r2SCAN on HSE06 geometries predicts that a defect pair of substitutional arsenic on the silicon site and substitutional vanadium on the silicon site in 4H-SiC (4H polytype, charge 0, spin 1, on the hexagonal site of Si and the quasi-cubic site of Si, about Cs symmetry, nucleus: C with 2 Si at 1.86 Å, 1 As at 1.89 Å and 1 V at 2.07 Å, 2.07 Å from the atom with the most spin) (remark: in a test radical the isotropic part was over 25% off the all-electron value) has an A_iso(¹³C) of -12.3 MHz and a ¹³C anisotropic hyperfine parameter b (A∥ = a + 2b) of 0.86 MHz.
r2SCAN on HSE06 geometries predicts that technetium on a lattice site (Tc_{C}) in C (#227) (charge 0, spin 1/2, about D2d symmetry, nucleus: C with 4 C at 1.52 to 1.54 Å, 5.06 Å from the atom with the most spin, mean of 4 alike) (remark: in a test radical the isotropic part was over 25% off the all-electron value) has an A_iso(¹³C) of 2.35 MHz and a ¹³C anisotropic hyperfine parameter b (A∥ = a + 2b) of 0.26 MHz.